DFT results

Within DFT-r2SCAN, the (10-12) surface of NdCuSi in P6_3/mmc, No. 194 is found to have a surface formation energy of 1.21 J m-2.
antifluorite Na2S in Fm-3m was studied in the study of doping limits (r2SCAN, against HSE06's band edges), where its p-type pinning level E_pin − E_VBM equals 0.50 eV and its depth of the n-type pinning level below the bottom of the conduction band equals -0.65 eV.
1T-ZrS2 in P-3m1 was studied in DFT-r2SCAN, where its magnetic moment equals 0.00 μ_B/atom.
The (10-10) surface of W3MoC4 in P-6m2, No. 187 was studied in learned potential, on a structure that it relaxed and DFT didn't, where its N adsorption energy from a machine-learned potential (structure relaxed with the same potential) equals -1.30 eV.